First-principles data

Calculations on Ni substituting for Mo in 2H-MoSe2 (space group P63/mmc) (1 in 8) with r2SCAN+D3(BJ) yield a substitution energy of 3.7 eV.

Calculations on a Ge atom occupying a Sn lattice site (GeSn) in antiperovskite Ca3SnO (space group Pm-3m, No. 221) (1 in 8) with MACE-MPA-0+D3(BJ) (machine-learned potential) yield a substitution energy of 0.4 eV.

Calculations on a Ge atom occupying an In lattice site (GeIn) (site 4 of 4) in In4Au3SnBi (space group P3m1, No. 156) (1 in 16) with PBEsol yield a substitution energy of 0.5 eV.

With r2SCAN, we obtain for a Mn atom occupying a Cu lattice site (MnCu) (3-fold site) in Ca2LaCu4Si4 (space group C2/m, No. 12) (1 in 12) a substitution energy of 0.7 eV.

Calculations on Se substituting for Cl in Ba2AuO2Cl (space group R-3m) (1 in 7) with HSE06 (remark: doubtful: it includes the strain energy of another functional's geometry) yield a substitution energy of 3.3 eV.

With r2SCAN, we obtain for Ge substituting for Si in Nb4SiC2P (space group P-6m2) (1 in 4) a substitution energy of 0.0 eV.

With HSE06, we obtain for an In atom occupying a Pd lattice site (InPd) (site 3 of 4) in Nb2PtPd9 (space group P4/mmm, No. 123) (1 in 18) (remark: doubtful: it includes the strain energy of another functional's geometry) a substitution energy of 1.8 eV.

Calculations on a Si atom occupying an In lattice site (SiIn) (site 2 of 4) in In4GaAlSb6 (space group C2, No. 5) (1 in 12) with MACE-MPA-0 (machine-learned potential) yield a substitution energy of 0.7 eV.

Calculations on a Ta atom occupying a Cd lattice site (TaCd) in rhombohedral cadmium metastannate (1 in 8) with PET-OMat-S (machine-learned potential) yield a substitution energy of -2.2 eV.

With HSE06, we obtain for Al substituting for Pt in A15 Nb3Pt (space group Pm-3n) (1 in 8) a substitution energy of 0.2 eV.

With HSE06, we obtain for a Si atom occupying a Bi lattice site (SiBi) in LaYBi2 (space group R-3m, No. 166) (1 in 14) a substitution energy of 1.5 eV.

Calculations on a Ga atom occupying a Hg lattice site (GaHg) (next to 4 Te) in Hg2Zn5Se2Te5 (space group P1, No. 1) (1 in 4) with rMS-RPBEl (remark: doubtful: it includes the strain energy of another functional's geometry) yield a substitution energy of 0.4 eV.

Calculations on a Li atom occupying an Ag lattice site (LiAg) (site 1 of 3) in Ag2Cu (space group P-3m1, No. 164) (1 in 24) with vdW-DF-cx (remark: doubtful: it includes the strain energy of another functional's geometry) yield a substitution energy of -0.5 eV.

With LDA, we obtain for a Mg atom occupying a Co lattice site (MgCo) in Co2AlSi2 (space group P-3m1, No. 164) (1 in 12) (remark: doubtful: it includes the strain energy of another functional's geometry) a substitution energy of 3.3 eV.

With r2SCAN+rVV10, we obtain for a Co atom occupying a Ta lattice site (CoTa) in MAX-phase Ta2GaC (1 in 16) a substitution energy of 2.3 eV.

Calculations on a Ge atom occupying a Pt lattice site (GePt) in PtTe (space group R-3m, No. 166) (1 in 14) with PET-MAD-S 1.6 (machine-learned potential) (remark: doubtful: it includes the strain energy of another functional's geometry) yield a substitution energy of 1.0 eV.